The Al_Co defect in SnCoCuS4 in Imma, orthorhombic (on 1 of 4 sublattice sites) was studied in PET-OMat-S (machine-learned potential), where its substitution energy equals -1.8 eV.
the MnScCsBr6 (11-20) surface in P312, trigonal (t_film = 3.4 Å) was studied in r2SCAN+rVV10 (remark: doubtful: it includes the strain energy of another functional's geometry), where its surface energy equals 0.2 J/m2.
Within r²SCAN, the Zn2LaBaSi2 (11-20) surface in P-3m1, trigonal (t_film = 8.5 Å) is found to have a density of states within about 0.2 eV of the Fermi level of 0.459 states/eV per atom.
The (11-20) surface of SrAuP in P-6m2 (6.4 Å film) was studied in LDA, where its density of states within about 0.2 eV of the Fermi level equals 0.163 states/eV per atom.